{"formula": "a free-standing (010) film of 6 cation layers cut from polar orthorhombic (Pca21) HfO2", "case": "polar axis c, 1×2 cell, bare", "xc": "r²SCAN+rVV10", "remark": "not checked against measurements", "σ_surf along the 5.04 Å cell vector (tension-positive convention) [N/m]": -2.22, "tension-positive surface stress at right angles to the cell's 5.04 Å side [N/m]": 1.19, "magnitude of the shear component of the surface stress along the 5.04 Å axis [N/m]": 0.01}